First-principles data

Task: estimate the LDA (VWN) result for BiSbS2Te in P2/m (remark: doubtful: it includes the strain energy of another functional's geometry).
Answer: energy of mixing ΔE_mix (reference states: Bi2S2Te and Sb2S2Te, both in space group R-3m) 0.318 meV per atom

Task: estimate the optB86b-vdW result for Bi3SbS4Te2 in Pm (remark: doubtful: the cell and its end members may not have kept one structure).
Answer: energy of mixing ΔE_mix (reference states: Bi2S2Te and Sb2S2Te, both in space group R-3m) -0.373 meV per atom